Relaxed structures from a DFT study of an SnS-type monolayer of Si2SSe (Si and S above, Si and Se below)

They can include metastable forms, forms that only their symmetry keeps from distorting, and reference structures, such as a clean host or a free molecule. Many lattices were held, and may come from another functional.

A free-standing sheet (1 S, 1 Se and 2 Si atoms), relaxed in r2SCAN+rVV10 with the lattice free:
4
Lattice="4.7865 0 0 0 3.4384 0 0 0 17" pbc="T T F"
Si 2.935 1.719 7.239
Se 4.612 0 7.441
S 2.204 1.719 9.437
Si 0.693 0 9.761

A free-standing sheet (1 S, 1 Se and 2 Si atoms), relaxed in r2SCAN+rVV10:
4
Lattice="4.7865 0 0 0 3.4384 0 0 0 17" pbc="T T F"
Se 0.218 0 7.225
Si 2.611 1.719 7.491
Si 0.218 0 9.535
S 2.611 1.719 9.627

A free-standing sheet (1 S, 1 Se and 2 Si atoms), relaxed in r2SCAN+rVV10:
4
Lattice="4.7865 0 0 0 3.4384 0 0 0 17" pbc="T T F"
Si 2.935 1.719 7.218
Se 4.612 0 7.42
S 2.204 1.719 9.416
Si 0.693 0 9.741

A free-standing sheet (1 S, 1 Se and 2 Si atoms), relaxed in r2SCAN+rVV10:
4
Lattice="4.7865 0 0 0 3.4384 0 0 0 17" pbc="T T F"
Si 1.938 1.719 7.142
Se 0.23 0 7.478
S 2.503 1.719 9.408
Si 0.985 0 9.85

A free-standing sheet (1 S, 1 Se and 2 Si atoms), relaxed in r2SCAN+rVV10:
4
Lattice="4.7865 0 0 0 3.4384 0 0 0 17" pbc="T T F"
Se 1.598 0 7.027
Si 2.874 1.719 8.263
Si 4.74 0 8.838
S 1.231 1.719 9.872

A free-standing sheet (1 S, 1 Se and 2 Si atoms), relaxed in r2SCAN+rVV10 with the lattice free:
4
Lattice="3.8434 0 0 0 3.8434 0 0 0 17" pbc="T T F"
Se 0.175 0 7.231
Si 2.096 1.922 7.407
Si 0.175 0 9.612
S 2.096 1.922 9.627

A free-standing sheet (1 S, 1 Se and 2 Si atoms), relaxed in r2SCAN+rVV10 with the lattice free:
4
Lattice="3.8955 0.0028 0 0.0028 3.8955 0 0 0 17" pbc="T T F"
Se 0.068 3.783 7.267
Si 2.2 2.023 7.366
Si 0.35 0.173 9.649
S 1.992 1.815 9.595

A free-standing sheet (1 S, 1 Se and 2 Si atoms), relaxed in r2SCAN+rVV10:
4
Lattice="4.7865 0 0 0 3.4384 0 0 0 17" pbc="T T F"
Se 0.218 0.334 7.199
Si 2.611 1.361 7.509
Si 0.218 0.455 9.524
S 2.611 1.289 9.645

A free-standing sheet (1 S, 1 Se and 2 Si atoms), relaxed in r2SCAN+rVV10 while held at one point of the path of reversal:
4
Lattice="4.7865 0 0 0 3.4384 0 0 0 17" pbc="T T F"
Se 1.554 0 7.095
Si 2.903 1.72 8.322
Si 4.777 3.437 8.911
S 1.209 1.72 9.945

A free-standing sheet (1 S, 1 Se and 2 Si atoms), relaxed in r2SCAN+rVV10:
4
Lattice="4.7865 0 0 0 3.4384 0 0 0 17" pbc="T T F"
Si 2.287 1.719 7.239
Se 0.61 0 7.441
S 3.018 1.719 9.437
Si 4.529 0 9.761

A free-standing sheet (1 S, 1 Se and 2 Si atoms), relaxed in r2SCAN+rVV10 while held at one point of the path of reversal:
4
Lattice="4.7865 0 0 0 3.4384 0 0 0 17" pbc="T T F"
Se 3.637 3.438 7.092
Si 2.336 1.719 8.325
Si 0.468 0 8.902
S 4.002 1.72 9.937

A free-standing sheet (1 S, 1 Se and 2 Si atoms), relaxed in r2SCAN with the lattice free:
4
Lattice="4.8604 0 0 0 3.4416 0 0 0 17" pbc="T T F"
Si 2.995 1.721 7.267
Se 4.669 0 7.484
S 2.223 1.721 9.456
Si 0.717 0 9.793

A free-standing sheet (1 S, 1 Se and 2 Si atoms), relaxed in r2SCAN:
4
Lattice="4.8604 0 0 0 3.4416 0 0 0 17" pbc="T T F"
Se 0.221 0 7.223
Si 2.651 1.721 7.505
Si 0.221 0 9.521
S 2.651 1.721 9.631

A free-standing sheet (1 S, 1 Se and 2 Si atoms), relaxed in r2SCAN:
4
Lattice="4.8604 0 0 0 3.4416 0 0 0 17" pbc="T T F"
Si 2.995 1.721 7.216
Se 4.669 0 7.433
S 2.223 1.721 9.405
Si 0.717 0 9.742

A free-standing sheet (1 S, 1 Se and 2 Si atoms), relaxed in r2SCAN:
4
Lattice="4.8604 0 0 0 3.4416 0 0 0 17" pbc="T T F"
Si 1.959 1.721 7.145
Se 0.253 0 7.473
S 2.524 1.721 9.413
Si 1.008 0 9.848

A free-standing sheet (1 S, 1 Se and 2 Si atoms), relaxed in r2SCAN:
4
Lattice="4.8604 0 0 0 3.4416 0 0 0 17" pbc="T T F"
Se 1.654 0 7.033
Si 2.912 1.721 8.27
Si 4.819 0 8.832
S 1.22 1.721 9.865

A free-standing sheet (1 S, 1 Se and 2 Si atoms), relaxed in r2SCAN with the lattice free:
4
Lattice="3.8566 0 0 0 3.8566 0 0 0 17" pbc="T T F"
Se 0.175 0 7.233
Si 2.104 1.928 7.409
Si 0.175 0 9.611
S 2.104 1.928 9.627

A free-standing sheet (1 S, 1 Se and 2 Si atoms), relaxed in r2SCAN with the lattice free:
4
Lattice="3.9145 0.0025 0 0.0025 3.9145 0 0 0 17" pbc="T T F"
Se 0.063 3.798 7.272
Si 2.214 2.036 7.366
Si 0.357 0.179 9.65
S 1.997 1.819 9.592

A free-standing sheet (1 S, 1 Se and 2 Si atoms), relaxed in r2SCAN:
4
Lattice="4.8604 0 0 0 3.4416 0 0 0 17" pbc="T T F"
Se 0.221 0.387 7.194
Si 2.651 1.322 7.524
Si 0.221 0.475 9.513
S 2.651 1.258 9.649

A free-standing sheet (1 S, 1 Se and 2 Si atoms), relaxed in r2SCAN while held at one point of the path of reversal:
4
Lattice="4.8604 0 0 0 3.4416 0 0 0 17" pbc="T T F"
Se 1.618 3.441 7.103
Si 2.941 1.721 8.329
Si 4.852 3.441 8.9
S 1.193 1.721 9.938

A free-standing sheet (1 S, 1 Se and 2 Si atoms), relaxed in r2SCAN:
4
Lattice="4.8604 0 0 0 3.4416 0 0 0 17" pbc="T T F"
Si 2.307 1.721 7.237
Se 0.633 0 7.454
S 3.079 1.721 9.426
Si 4.585 0 9.763

A free-standing sheet (1 S, 1 Se and 2 Si atoms), relaxed in PBEsol with the lattice free:
4
Lattice="4.3234 0 0 0 3.5276 0 0 0 17" pbc="T T F"
Se 4.268 0 7.341
Si 2.547 1.764 7.354
S 2.088 1.764 9.584
Si 0.53 0 9.721

A free-standing sheet (1 S, 1 Se and 2 Si atoms), relaxed in PBEsol:
4
Lattice="4.3234 0 0 0 3.5276 0 0 0 17" pbc="T T F"
Se 0.197 0 7.202
Si 2.358 1.764 7.452
Si 0.197 0 9.575
S 2.358 1.764 9.647

A free-standing sheet (1 S, 1 Se and 2 Si atoms), relaxed in PBEsol:
4
Lattice="4.3234 0 0 0 3.5276 0 0 0 17" pbc="T T F"
Se 4.269 0 7.297
Si 2.547 1.764 7.309
S 2.087 1.764 9.541
Si 0.53 3.527 9.677

A free-standing sheet (1 S, 1 Se and 2 Si atoms), relaxed in PBEsol:
4
Lattice="4.3234 0 0 0 3.5276 0 0 0 17" pbc="T T F"
Se 0.301 0 7.196
Si 2.134 1.764 7.384
Si 0.518 0 9.64
S 2.157 1.764 9.656

A free-standing sheet (1 S, 1 Se and 2 Si atoms), relaxed in PBEsol:
4
Lattice="4.3234 0 0 0 3.5276 0 0 0 17" pbc="T T F"
Se 1.335 0 6.965
Si 2.607 1.764 8.213
Si 4.283 0 8.888
S 1.208 1.764 9.934

A free-standing sheet (1 S, 1 Se and 2 Si atoms), relaxed in PBEsol with the lattice free:
4
Lattice="3.79 0 0 0 3.79 0 0 0 17" pbc="T T F"
Se 0.172 0 7.201
Si 2.067 1.895 7.427
Si 0.172 0 9.593
S 2.067 1.895 9.655

A free-standing sheet (1 S, 1 Se and 2 Si atoms), relaxed in PBEsol with the lattice free:
4
Lattice="3.817 0.0047 0 0.0047 3.817 0 0 0 17" pbc="T T F"
Se 0.101 3.74 7.217
Si 2.129 1.956 7.405
Si 0.303 0.13 9.612
S 1.987 1.813 9.642

A free-standing sheet (1 S, 1 Se and 2 Si atoms), relaxed in PBEsol:
4
Lattice="4.3234 0 0 0 3.5276 0 0 0 17" pbc="T T F"
Se 0.197 3.47 7.212
Si 2.358 1.76 7.443
Si 0.197 0.185 9.581
S 2.358 1.64 9.64

A free-standing sheet (1 S, 1 Se and 2 Si atoms), relaxed in PBEsol while held at one point of the path of reversal:
4
Lattice="4.3234 0 0 0 3.5276 0 0 0 17" pbc="T T F"
Se 0.391 3.527 7.26
Si 2.142 1.763 7.513
Si 0.409 0.001 9.714
S 2.168 1.764 9.776

A free-standing sheet (1 S, 1 Se and 2 Si atoms), relaxed in PBEsol:
4
Lattice="4.3234 0 0 0 3.5276 0 0 0 17" pbc="T T F"
Se 0.448 0 7.31
Si 2.17 1.764 7.323
S 2.629 1.764 9.553
Si 4.186 0 9.69

A free-standing sheet (1 S, 1 Se and 2 Si atoms), relaxed in LDA with the lattice free:
4
Lattice="4.055 0 0 0 3.6189 0 0 0 17" pbc="T T F"
Se 0 0 7.298
Si 2.342 1.809 7.394
S 2.003 1.809 9.624
Si 0.448 0 9.685

A free-standing sheet (1 S, 1 Se and 2 Si atoms), relaxed in LDA:
4
Lattice="4.055 0 0 0 3.6189 0 0 0 17" pbc="T T F"
Se 0.184 0 7.255
Si 2.212 1.809 7.471
Si 0.184 0 9.627
S 2.212 1.809 9.682

A free-standing sheet (1 S, 1 Se and 2 Si atoms), relaxed in LDA:
4
Lattice="4.055 0 0 0 3.6189 0 0 0 17" pbc="T T F"
Se 0 0 7.306
Si 2.341 1.809 7.403
S 2.003 1.809 9.633
Si 0.448 0 9.693

A free-standing sheet (1 S, 1 Se and 2 Si atoms), relaxed in LDA:
4
Lattice="4.055 0 0 0 3.6189 0 0 0 17" pbc="T T F"
Se 1.225 0 6.948
Si 2.462 1.809 8.194
Si 4.002 0 8.905
S 1.158 1.809 9.953

A free-standing sheet (1 S, 1 Se and 2 Si atoms), relaxed in LDA with the lattice free:
4
Lattice="3.7682 0 0 0 3.7682 0 0 0 17" pbc="T T F"
Se 0.171 0 7.25
Si 2.055 1.884 7.463
Si 0.171 0 9.636
S 2.055 1.884 9.685

A free-standing sheet (1 S, 1 Se and 2 Si atoms), relaxed in LDA with the lattice free:
4
Lattice="3.7926 0.0036 0 0.0036 3.7926 0 0 0 17" pbc="T T F"
Se 0.1 3.717 7.265
Si 2.115 1.943 7.442
Si 0.299 0.127 9.654
S 1.975 1.803 9.673

A free-standing sheet (1 S, 1 Se and 2 Si atoms), relaxed in LDA:
4
Lattice="4.055 0 0 0 3.6189 0 0 0 17" pbc="T T F"
Se 0.184 3.54 7.262
Si 2.212 1.836 7.461
Si 0.184 0.166 9.636
S 2.212 1.696 9.675

A free-standing sheet (1 S, 1 Se and 2 Si atoms), relaxed in LDA while held at one point of the path of reversal:
4
Lattice="4.055 0 0 0 3.6189 0 0 0 17" pbc="T T F"
Se 0.159 0 7.256
Si 2.242 1.809 7.467
Si 0.231 0 9.631
S 2.16 1.809 9.681

A free-standing sheet (1 S, 1 Se and 2 Si atoms), relaxed in LDA while held at one point of the path of reversal:
4
Lattice="4.055 0 0 0 3.6189 0 0 0 17" pbc="T T F"
Se 0.151 0.071 7.307
Si 2.258 1.789 7.504
S 2.163 1.911 9.718
Si 0.22 3.466 9.681

A free-standing sheet (1 S, 1 Se and 2 Si atoms), relaxed in LDA:
4
Lattice="4.055 0 0 0 3.6189 0 0 0 17" pbc="T T F"
Se 0.369 0 7.306
Si 2.082 1.809 7.402
S 2.421 1.809 9.633
Si 3.976 0 9.694

A free-standing sheet (4 S, 4 Se and 8 Si atoms), loosely relaxed in r2SCAN+rVV10:
16
Lattice="9.5729 0 0 0 6.8768 0 0 0 17" pbc="T T F"
Se 6.368 2.957 6.321
Si 8.081 6.051 6.956
Se 4.652 6.685 7.172
Si 6.641 0.986 7.526
Se 0.952 6.823 7.455
Si 2.829 2.68 7.922
Se 0.34 3.347 7.959
Si 6.059 3.86 8.408
Si 1.775 5.048 8.807
S 7.465 5.376 9.008
Si 4.249 5.311 9.093
S 6.77 1.995 9.521
Si 0.89 0.807 9.674
S 2.776 1.859 9.965
Si 8.988 2.657 10.129
S 1.021 5.773 10.685

A free-standing sheet (3 S, 3 Se and 6 Si atoms), loosely relaxed in r2SCAN+rVV10:
12
Lattice="14.3594 0 0 0 3.4384 0 0 0 17" pbc="T T F"
Se 0.074 3.41 6.562
Se 10.91 3.426 7.302
Se 6.472 3.268 7.375
Si 0.103 1.689 8.119
S 3.461 1.716 8.492
Si 12.033 1.663 8.557
Si 7.762 2.23 8.937
Si 9.318 0.524 9.095
Si 4.951 3.427 9.216
Si 1.695 1.696 9.959
S 10.896 1.369 10.355
S 6.36 1.791 10.458
